Computed values

a-SiO2 in the dried state (surface concentration of free OH: 1.4/nm²) with Si sites that are strained and exposed, reaction GeCl4 → GeCl3* + Cl*, in-plane cell area 1.45 nm², pressure of the gas 10 Pa by transition-state theory on r2SCAN+rVV10 (remark: this method missed its lab check on sticking probabilities; one patch of a glass that a learned potential made; the product can fall back, so it assumes a further step that takes 1 s; the slab has a lower form; with estimated vibrations) → log10 of the net turnover frequency in s⁻¹ at 150 °C, neglecting competing reactions -2.1, log10 of the net turnover frequency in s⁻¹ at 250 °C, neglecting competing reactions -4.1, log10 of the net turnover frequency in s⁻¹ at 350 °C, neglecting competing reactions -5.5, log10 of the net turnover frequency in s⁻¹ at 450 °C, neglecting competing reactions -6.5